Computed values

According to r2SCAN, ZrPd₅Au₆ (Immm) has a plasma frequency of 3.94 eV, a rms Fermi velocity of 4.97 ×10⁵ m/s, a resistivity times mean free path of 16.8 ×10⁻¹⁶ Ω m², a lowest plasma frequency of 3.75 eV, a highest plasma frequency of 4.22 eV and a resistivity times mean free path along best axis of 14.7 ×10⁻¹⁶ Ω m². According to r2SCAN, Zr5Si3 (I4/mcm) has a plasma frequency of 2.30 eV, a rms Fermi velocity of 2.23 ×10⁵ m/s, a resistivity times mean free path of 22.5 ×10⁻¹⁶ Ω m², a lowest plasma frequency of 2.06 eV, a highest plasma frequency of 2.40 eV and a resistivity times mean free path along best axis of 21.4 ×10⁻¹⁶ Ω m². According to r2SCAN, Sc5In3 (P63/mcm) has a plasma frequency of 1.71 eV, a rms Fermi velocity of 1.48 ×10⁵ m/s, a resistivity times mean free path of 27.2 ×10⁻¹⁶ Ω m², a lowest plasma frequency of 1.67 eV, a highest plasma frequency of 1.78 eV and a resistivity times mean free path along best axis of 24.1 ×10⁻¹⁶ Ω m². At the r2SCAN level, CaGa3Al4 (P4/mmm) shows a plasma frequency of 4.84 eV, a rms Fermi velocity of 9.35 ×10⁵ m/s, a resistivity times mean free path of 22.1 ×10⁻¹⁶ Ω m², a lowest plasma frequency of 2.40 eV, a highest plasma frequency of 5.68 eV and a resistivity times mean free path along best axis of 17.0 ×10⁻¹⁶ Ω m².